DFT results

N on O's site near the interface of amorphous Al2O3 on amorphous InGaZn4O7, 6.4 Å into the amorphous InGaZn4O7 from interface 1
functional: r²SCAN
remark: one site in one model; a metastable level in HSE06; the glass itself may hold the carrier; the same calculation in HSE06 missed its lab check
thermodynamic transition level ε(0/-1) relative to the valence band maximum of amorphous InGaZn4O7: 0.26 eV

O vacancy with added N near the amorphous HfO2/amorphous InGaZn4O7 interface, 0.9 Å from interface 2 on the amorphous InGaZn4O7 side
functional: TASK
remark: one site in one model; a metastable level in HSE06; includes a wider rearrangement of the stack; the same calculation in HSE06 missed its lab check
thermodynamic transition level ε(+3/+2) relative to the valence band maximum of amorphous InGaZn4O7: 1.12 eV
thermodynamic transition level ε(+1/0) relative to the valence band maximum of amorphous InGaZn4O7: 1.00 eV